DFT results

[r2SCAN+rVV10//rev-vdW-DF2] reaction Ru(C2H5)Cp(CO)2* + O* → Ru(C2H5)Cp(CO)* + CO2* on Ru(0001) precovered with 7.5 O per nm², 1.59 nm² cell (remark: the same calculation in rev-vdW-DF2 missed its lab check on clean surfaces' barriers; an adsorbed state may be short-lived; the barrier may be too low, as DFT didn't follow the whole path): E_act vs. separately adsorbed reactants = 1.64 eV
[rev-vdW-DF2] CH3C(CH2)CH3* + O* → CH3C(CH2)CH2* + OH* step on the (110) surface of Mo (remark: this method missed its lab check): E_act vs. separately adsorbed reactants = 1.24 eV